Computed values

Sn6Si3Ge (R3m) by HSE06 hybrid DFT => computed band gap 0.16 eV
LuAlTa2O8 (Cmmm), in the ScAlTa2O8 lattice by PBEsol0 => computed band gap 4.81 eV
MgAgCl3 (P-31m), +2.4% biaxial strain in the (11-20) plane by HSEsol => computed band gap 4.41 eV
Mg2SSe (P-4m2), +2.4% uniaxial strain along [001], other dimensions held by DD-PBE0 => computed band gap 4.23 eV
NiAs-type MgSe, (0001) biaxial strain, ε = +2% by vdW-DF-C09 => computed band gap 2.14 eV; vs experiment: unstrained MgSe (zincblende, F-43m): band gap = 4.0 eV
CdSiP2 (I-42d), (100) biaxial strain, ε = +1% by HSE06 hybrid DFT => computed band gap 2.08 eV; vs experiment: unstrained CdSiP2 (I-42d): band gap = 2.2 eV
InGaAlBP4 (I-4) by r2SCAN meta-GGA => computed band gap 1.43 eV
In3As2Sb (Pmn2_1) by WC => computed band gap 0.00 eV
Al2B3N5 (R3m), 5 GPa by vdW-DF2 => computed band gap 3.43 eV
TeSe5 (C2) by HSE06 hybrid DFT (remark: doubtful: the result may owe much to the strain of another method's geometry) => computed band gap 0.85 eV
V4C2As3P (Pm) by r2SCAN+D3(BJ) => computed band gap 0.00 eV
TaCu2Zn3 (P4/mmm) by M06-SX => computed band gap 0.00 eV